Task: estimate the ωB97M-V/SMD//B3LYP-D4 result for the first transition state in the aqueous cleavage of the Si-Si bond of SiH(SiH3)F-SiH3 (a cluster model of silicon) by water (helped by H3PO4) (3 further explicit waters, etchant at 1 mol/L, associative path; at this point: Si-O forms and H transfer).
Answer: Si–Si(leaving group) Wiberg bond index 0.96, intrinsic atomic orbital (IAO) charge on the Si center 0.74 e, charge of the departing Si atom in the intrinsic atomic orbital basis 0.35 e and WBI of the forming Si–O bond 0.30

Task: estimate the ωB97M-V/SMD//B3LYP-D4 result for the first transition state in the aqueous cleavage of the Si-Si bond of SiH(OH)-SiH2 in the ring SiH(OH)(SiH2)5 (a cluster model of amorphous silicon) by water (3 further explicit waters, in pure water, direct path with no adduct; at this point: Si-O forms, Si-Si breaks and H transfer).
Answer: Si–Si(leaving group) Wiberg bond index 0.09, intrinsic atomic orbital (IAO) charge on the Si center 1.20 e, charge of the departing Si atom in the intrinsic atomic orbital basis -0.34 e and WBI of the forming Si–O bond 0.71

Q: What does ωB97M-V/SMD//B3LYP-D4 give for TS2 of the OH⁻-mediated Si-Si bond cleavage in water for the silicon model cluster SiF$_{3}$-SiH$_{2}$F (3 further explicit waters, etchant at 1 mol/L, associative path; at this point: Si-Si breaks)?
A: The Si–Si(leaving group) Wiberg bond index is 0.20, the intrinsic atomic orbital (IAO) charge on the Si center is 2.03 e and the charge of the departing Si atom in the intrinsic atomic orbital basis is 0.27 e.

Q: What does ωB97M-V/SMD//B3LYP-D4 give for the intermediate in the aqueous oxidation of the Si-Si bond of SiF3-Si(SiH3)2GeH3 (a cluster model of SiGe) by peracetic acid (3 further explicit waters, etchant at 1 mol/L, multistep oxidation; at this point: adduct)?
A: The Si–Si(leaving group) Wiberg bond index is 0.82, the intrinsic atomic orbital (IAO) charge on the Si center is 1.68 e, the charge of the departing Si atom in the intrinsic atomic orbital basis is -0.22 e and the Wiberg bond order of the new Si–O bond is 0.55.

Q: What does ωB97M-V/SMD//B3LYP-D4 give for the second transition state of aqueous Si-Si bond rupture by H2O in SiF$_{3}$-Si(OH)$_{3}$, modelling silicon (3 further explicit waters, in pure water, associative path; at this point: Si-Si breaks and H transfer)?
A: The Si–Si(leaving group) Wiberg bond index is 0.18, the intrinsic atomic orbital (IAO) charge on the Si center is 2.05 e and the charge of the departing Si atom in the intrinsic atomic orbital basis is 0.94 e.

Task: estimate the ωB97M-V/SMD//B3LYP-D4 result for the intermediate of HO$_{2}$⁻-mediated oxidation of the Si–Si bond of SiH$_{2}$(SiH$_{3}$)–SiH$_{3}$, a cluster model of silicon, in water (2 further explicit waters, etchant at 1 mol/L, multistep oxidation; at this point: with the bond whole).
Answer: Si–Si(leaving group) Wiberg bond index 0.91, intrinsic atomic orbital (IAO) charge on the Si center 0.13 e and charge of the departing Si atom in the intrinsic atomic orbital basis 0.56 e

Task: estimate the ωB97M-V/SMD//B3LYP-D4 result for TS2 of the OH⁻-mediated Si-Si bond cleavage in water for the silicon model cluster Si(OH)$_{3}$-SiH$_{2}$F (3 further explicit waters, etchant at 1 mol/L, associative path; at this point: Si-Si breaks).
Answer: Si–Si(leaving group) Wiberg bond index 0.36, intrinsic atomic orbital (IAO) charge on the Si center 1.78 e and charge of the departing Si atom in the intrinsic atomic orbital basis 0.35 e

Task: estimate the ωB97M-V/SMD//B3LYP-D4 result for the second transition state in the aqueous oxidation of the Si-Si bond of SiH(OSiH3)(SiH3)-SiH3 (a cluster model of silicon's native oxide) by H2O2 with HF (3 further explicit waters, etchant at 1 mol/L, its parts already together, multistep oxidation; at this point: Si-O forms, Si-Si breaks, O-O breaks and 2 H transfers).
Answer: Si–Si(leaving group) Wiberg bond index 0.73, intrinsic atomic orbital (IAO) charge on the Si center 0.87 e and charge of the departing Si atom in the intrinsic atomic orbital basis 0.33 e

Task: estimate the ωB97M-V/SMD//B3LYP-D4 result for the second transition state in the aqueous oxidation of the Si-Si bond of SiF2-Si on an edge of a ten-atom cage cut from silicon and capped with H, as on a (100) face (a cluster model of silicon) by H2O2 with HF (3 further explicit waters, etchant at 1 mol/L, its parts already together, multistep oxidation; at this point: Si-O forms, Si-Si breaks, O-O breaks and H transfer).
Answer: Si–Si(leaving group) Wiberg bond index 0.68, intrinsic atomic orbital (IAO) charge on the Si center 1.32 e and charge of the departing Si atom in the intrinsic atomic orbital basis -0.04 e

Task: estimate the ωB97M-V/SMD//B3LYP-D4 result for the third transition state in the aqueous cleavage of the Si-Si bond of SiF3-Si(SiH3)(GeH3)2 (a cluster model of SiGe) by HF2⁻ (3 further explicit waters, etchant at 1 mol/L, associative path; at this point: Si-Si breaks) (remark: the vibrations don't confirm a saddle).
Answer: Si–Si(leaving group) Wiberg bond index 0.14, intrinsic atomic orbital (IAO) charge on the Si center 2.04 e and charge of the departing Si atom in the intrinsic atomic orbital basis -0.41 e

Task: estimate the ωB97M-V/SMD//B3LYP-D4 result for TS2 of the HF$_{2}$⁻-mediated Si-Si bond cleavage in water for the silicon model cluster Si(SiH$_{3}$)(OH)$_{2}$-SiH$_{3}$ (1 further explicit water, etchant at 1 mol/L, associative path; at this point: Si-Si breaks).
Answer: Si–Si(leaving group) Wiberg bond index 0.20, intrinsic atomic orbital (IAO) charge on the Si center 1.52 e and charge of the departing Si atom in the intrinsic atomic orbital basis -0.23 e

Task: estimate the ωB97M-V/SMD//B3LYP-D4 result for the second transition state in the aqueous cleavage of the Si-Si bond of Si(SiH3)2F-SiH3 (a cluster model of silicon) by HF2⁻ with NH4⁺ (3 further explicit waters, etchant at 1 mol/L, its parts already together, associative path; at this point: Si-Si breaks and 2 H transfers).
Answer: Si–Si(leaving group) Wiberg bond index 0.06, intrinsic atomic orbital (IAO) charge on the Si center 1.13 e and charge of the departing Si atom in the intrinsic atomic orbital basis -0.14 e